Formula  Symmetry  Theory  Remark  Result
WC-type MoP(10-10)/wurtz-stannite Cu2MgSiS4(110) junction  -  r2SCAN+rVV10  this method failed a lab check: work of separation  work of separation (WoS) 0.613 J m-2
cubic Co2MnSi(111)/InSe(0001) [P-6m2] junction  -  r2SCAN+rVV10  -  shortest interatomic distance across the interface 2.36 angstrom; interface dipole Δ -0.934 eV
loellingite FeAs2(010) on an orthorhombic Ba3P4(010) substrate, fit 3  -  r2SCAN+rVV10 with HSE06 band edges  -  hole barrier from FeAs2 into Ba3P4 -0.202 eV; electron barrier from Ba3P4 into FeAs2 0.0515 eV
Ti6Ge2C  P-3m1, no. 164  r2SCAN meta-GGA  -  magnetic moment per atom 0.0 μ_B/atom
Fm-3m HfC(100) on Fm-3m Cu(110), fit 3  -  r2SCAN+rVV10  -  work of separation (WoS) 2.43 J m-2; shortest interatomic distance across the interface 1.94 angstrom; contact potential -0.475 eV
I4/mmm TaNi2(112) on P4mm PbTiO3(100)  -  r2SCAN+rVV10 with HSE06 band edges  this method failed a lab check: a barrier's change between two metals on one substrate  n-type barrier height 0.450 eV; p-type barrier height 2.41 eV
InSe(0001) [P-6m2]/rhombohedral NaInSe2(01-12) junction  -  r2SCAN+rVV10  -  work of separation (WoS) 0.192 J m-2; shortest interatomic distance across the interface 3.54 angstrom; interface dipole Δ -0.0185 eV
TiNb2C2(0001)  R-3m, no. 166  PET-MAD  -  MLIP molecular adsorption energy of H2O (MLIP-relaxed structures) -0.73 eV